{"compound": "SbAsS2I2", "space_group": "Pmc21, #26", "system": "superlattice with a 4 + 4 repeat", "method": "PBE+D3(BJ)", "mean distance from As to its 3 nearest neighbours [Å]": 2.471}